Simulation summary

| Formula | Case | Functional | Remark | Quadrupole coupling C_Q of ⁶⁷Zn [MHz] |
|---|---|---|---|---|
| amorphous InGaZnO4 | Zn atom (bonded to 4 O; to 5 O without the defect; 2.42 Å from the defect) at an O vacancy (charge 0; the missing O was bonded to 2 In, 1 Ga and 1 Zn; nearest metals In at 2.0 Å, In at 2.1 Å, Ga at 2.4 Å, Zn at 2.4 Å and In at 3.2 Å) | HSE06 on r2SCAN geometries | such values missed their lab check; a learned potential made the glass | -21.2 |